First-principles data

Q: What does PBE0-D3(BJ)//ωB97X-D3(BJ) give for the gas-phase dissociative electron attachment e⁻ + SiH3Cl → SiH2Cl + H⁻ (remark: not checked against measurements)?
A: The thermochemical threshold energy at 0 K is 3.10 eV.

Q: What does r2SCAN give for the silicon–hydrogen complex (Si_Zr–H_i) in monoclinic zirconium oxide (space group P21/c) (defect charge of -1) (remark: such values missed their lab check)?
A: The initial-state O 1s binding-energy shift from the perfect crystal (one atom 2.0 Å from the defect's centre, the lower in value of 2 sorts there) is 0.38 eV, the initial-state O 1s binding-energy shift from the perfect crystal (one atom 2.0 Å from the defect's centre, the higher in value of 2 sorts there) is 0.44 eV, the initial-state O 1s binding-energy shift from the perfect crystal (one atom 2.1 Å from the defect's centre) is 0.45 eV, the initial-state O 1s binding-energy shift from the perfect crystal (mean over 2 atoms 2.5 Å from the defect's centre, the lower in value of 2 sorts there) is -0.74 eV, the initial-state O 1s binding-energy shift from the perfect crystal (one atom 2.5 Å from the defect's centre, the higher in value of 2 sorts there) is -0.63 eV and the initial-state O 1s binding-energy shift from the perfect crystal (one atom 2.6 Å from the defect's centre) is -0.72 eV.

Task: estimate the HSE06 result for cobalt incorporated on the silicon sublattice (Co_Si) in zinc blende Ge0.5Si0.5.
Answer: distance from the Co atom to its nearest neighbour, Ge (charge 0) 2.38 Å, displacement of the Co atom from the lattice site (charge 0) 0.03 Å, distance from the Co atom to its nearest neighbour, Ge (charge -1) 2.35 Å, displacement of the Co atom from the lattice site (charge -1) 0.04 Å, distance from the Co atom to its nearest neighbour, Ge (charge -2) 2.33 Å and displacement of the Co atom from the lattice site (charge -2) 0.05 Å

Task: estimate the harmonic transition-state theory on optB88-vdW//rev-vdW-DF2 result for the reaction Mo(OH)F4* + H* → MoF4* + H2O* on Mo(110) (remark: the same calculation in rev-vdW-DF2 missed its lab check on barriers; a lower path, on which other bonds change too, may exist).
Answer: log10 of the forward rate constant in s⁻¹ (200 °C, per site at unit coverages) -5.4, log10 of the forward rate constant in s⁻¹ (300 °C, per site at unit coverages) -2.1 and log10 of the forward rate constant in s⁻¹ (400 °C, per site at unit coverages) 0.3

Q: What does B3LYP-D4/C-PCM give for the second transition state in the aqueous oxidation of the Si-Si bond of SiH2(OH)-SiH(SiH3)2 (a cluster model of silicon) by peracetic acid (3 further explicit waters, etchant at 1 mol/L, multistep oxidation; at this point: H transfer)?
A: The Si-Si distance (bond to the leaving group) is 2.362 Å and the magnitude of the imaginary frequency is 304 cm-1.

Task: estimate the rev-vdW-DF2//r2SCAN+rVV10 result for (benzene)(1,3-cyclohexadiene)ruthenium adsorbed on a full inhibitor layer of butanethiol (bound by BuSH → C4H9S* + ½ H2; 5.7 per nm²) on Ru (0001), bare (cell footprint 1.57 nm²) (remark: not checked against measurements).
Answer: molecular adsorption energy (negative if bound) -0.49 eV

Q: What does PW6B95-D3(BJ)//ωB97X-D3(BJ) give for the SiHCl2 + OH abstraction channel of the gas-phase O + SiH2Cl2 reaction?
A: The reaction enthalpy at 298 K is -50.7 kJ/mol.

Task: estimate the r2SCAN+rVV10 result for acetone adsorbed on amorphous SiO2 with 4.1 Si-CH3 per nm² (molecular adsorption, coverage 0.69 nm⁻²) (remark: one small patch, and a learned potential made the glass; at best metastable, as a reacted form is lower in r2SCAN+rVV10).
Answer: net Bader charge on the adsorbate 0.00 e and vacuum level shift on adsorption -0.15 eV

Q: What does r2SCAN+rVV10 give for a shorted capacitor of wurtzite Al0.67Sc0.33N (0001) between Ta-ended TaN(111) electrodes (8 cation planes thick, ordered alloy with zigzag chains of the rarer cation, rock-salt TaN strained to fit the film, abrupt single-domain model, at the interface that the polarization points toward) (remark: not checked against measurements; the electrode is strained by up to 5.4%)?
A: The distance from the film's outermost cations to the electrode's first plane is 2.22 Å, the buckling of the electrode's first plane is 0.30 Å, the Bader charge of the nearer half of the electrode is 1.25 e/nm², the mean Bader charge of the film's outermost N is -2.23 e and the greatest height of the film's N beyond its outermost cations is -0.31 Å.

Task: estimate the ωB97M-V//r2SCAN+rVV10 result for the reaction Sc(HCOO)* + 2 F* → Sc vacancy + ScF2(HCOO)(g) at a top Sc atom (originally bonded to 5 F) on ScF3(100) slab at its fivefold-coordinated site (simulation cell with a 1.62 nm² cross-section parallel to the surface) (remark: not checked against measurements; the vacancy's form may be peculiar to r2SCAN+rVV10).
Answer: desorption energy of the etch product 5.90 eV

Task: estimate the r2SCAN-D4//ωB97X-D3(BJ) result for the gas-phase dissociative ionization e⁻ + Sn(NHMe)4 → Sn(NHMe)3⁺ + NHMe + 2 e⁻ (remark: not checked against measurements).
Answer: thermochemical threshold energy at 0 K 8.78 eV

Q: What does RPBE give for the Σ3 (44-5)/(-2-27)[1-10] asymmetric tilt grain boundary in CsCl-type RuAl (remark: not checked against measurements)?
A: The work of separation is 3.91 J/m².